Calculated properties

Compound & Symmetry & System & Method & Remark & Result \\
\hline
Hf2S3Se & Pm & ultrathin sheet, 2-layer slab & HSE06+D3 & doubtful & average electron effective mass 0.41 m0 \\
TaRuRhGe & I-4m2 & (100) surface, 8.0 Å film & r2SCAN+D3(BJ) & - & work function φ 4.59 eV \\
UIr2Ge2 & P4/nmm & (100) surface, 8.3 Å film & LDA & not the ground state & work function φ 4.49 eV \\
GaAl3Mg10Ca2 & C2 & - & PET-OMat-S (machine-learned potential) & - & formation enthalpy -0.08 eV per atom \\
Co3PtPd2 & C2/m & - & r2SCAN+rVV10 & - & net magnetic moment μ 1.17 μB/atom \\
Fe2Ir3 & R-3m & (10-11) surface, 9.2 Å film & PET-OMat-S (machine-learned potential) & - & surface energy per unit area 2.51 J/m² \\
Al4InSb5 & I-4 & - & HSE & - & calculated minimum direct energy gap 1.895 eV; orientationally averaged effective hole mass (harmonic average) 0.180 m0 \\
Zn5SSe4 & I-4 & Te_Se center, 1/16 substitution & HSE & doubtful: it includes the strain energy of another functional's geometry & substitution energy 0.70 eV \\